Simulation summary

| crystal | space group | system | functional | remark | hole eff. mass (directional harmonic avg.) [m_0] |
|---|---|---|---|---|---|
| Sn$_2$Cd$_3$SSe$_4$ | R3m | - | DFT-r2SCAN | - | 0.899 |
| Ge$_3$Si | C2/m | ε = +1.5% along [100], all other strain components zero | DFT-PBEsol | doubtful: the gap is so narrow that the bands may be inverted | 0.071 |